According to mBEEF, Sc₆Mg₂C (space group Fm3̄m, cubic) (fixed Mg₂Sc₆O cell) has a density of states within about 0.2 eV of the Fermi level of 0.982 states/eV per atom.

According to LAK, Pt₂Si (space group Fm3̄m, cubic) has a density of states within about 0.2 eV of the Fermi level of 0.553 states/eV per atom and a mean Fermi velocity of 5.370 10⁵ m/s.

According to LDA, Ru₃ZrC (space group Pm3̄m, cubic) has a density of states within about 0.2 eV of the Fermi level of 0.303 states/eV per atom.

According to r2SCAN, Lu3InS (space group Pm-3m) (on the lattice of Sc3InS) has a density of states within about 0.2 eV of the Fermi level of 0.364 states/eV per atom, a Drude plasma energy (mean over directions) of 3.637 eV and a resistivity times mean free path, ρλ (mean over directions) of 21.15 10⁻¹⁶ Ω m².

According to BEEF-vdW, Y3AsS2 (space group P-3m1) (on the lattice of Sc3AsS2) has a density of states within about 0.2 eV of the Fermi level of 0.323 states/eV per atom.

According to r2SCAN, AgW₃ (space group Pm3̄m, cubic) has a density of states within about 0.2 eV of the Fermi level of 0.505 states/eV per atom, a mean Fermi velocity of 6.771 10⁵ m/s, a Drude plasma energy (mean over directions) of 6.408 eV and a resistivity times mean free path, ρλ (mean over directions) of 8.714 10⁻¹⁶ Ω m².

At the PBEsol level, MoGeSi (space group Cmmm, orthorhombic) shows a density of states within about 0.2 eV of the Fermi level of 0.134 states/eV per atom, a shear modulus (Hill average) of 169.2 GPa, a Young's modulus (Hill average) of 395.7 GPa, a Drude plasma energy (mean over directions) of 2.315 eV, a resistivity times mean free path, ρλ (mean over directions) of 53.30 10⁻¹⁶ Ω m² and a Poisson's ratio (Hill average) of 0.169.

According to HSE12s, SnHf₂N (space group P6₃/mmc, hexagonal) (fixed Hf₂GeN cell) has a density of states within about 0.2 eV of the Fermi level of 0.297 states/eV per atom.

At the MS-B86bl level, YTaAs (space group I4/mmm) (+0.75% biaxial strain in the (001) plane) shows a density of states within about 0.2 eV of the Fermi level of 0.610 states/eV per atom, an energy relative to the unstrained cell of 1.803 meV/atom and a mean in-plane stress, positive in tension of 1.934 GPa.

According to GAM, Mo₃TiB₄ (space group Pmm2, orthorhombic) (fixed TiNb₃B₄ cell) has a density of states within about 0.2 eV of the Fermi level of 0.426 states/eV per atom.

At the TASK level, HgLiRbF₆ (space group P312, trigonal) (remark: doubtful: a missing or small moment may come from starting with too little spin, or none) shows a density of states within about 0.2 eV of the Fermi level of 1.157 states/eV per atom.

At the r2SCAN level, AlZnY₂ (space group P4/mmm, tetragonal) shows a density of states within about 0.2 eV of the Fermi level of 0.515 states/eV per atom, a mean Fermi velocity of 4.103 10⁵ m/s, a Drude plasma energy (mean over directions) of 3.570 eV, a Drude plasma energy (in the basal plane) of 3.684 eV, a Drude plasma energy (along c) of 3.329 eV and a resistivity times mean free path, ρλ (mean over directions) of 19.65 10⁻¹⁶ Ω m².

According to OFR2, Ga3Al2P2Bi3 (space group R3m) has a density of states within about 0.2 eV of the Fermi level of 0.081 states/eV per atom.

At the WC level, Pd₂SrAs₂ (space group I4/mmm, tetragonal) shows a density of states within about 0.2 eV of the Fermi level of 0.394 states/eV per atom.

At the PBEsol+SOC level, In₃PSb₂ (space group P3m1, trigonal) shows a density of states within about 0.2 eV of the Fermi level of 0.050 states/eV per atom.

At the r2SCAN level, FeSr₂O₂F₂ (space group I4/mmm, tetragonal) (-2.4% [110] uniaxial strain) shows a density of states within about 0.2 eV of the Fermi level of 0.134 states/eV per atom, a spin polarisation near the Fermi level of -60.06 %, a largest spin moment on one atom of 3.292 μB and an energy relative to the unstrained cell of 5.102 meV/atom.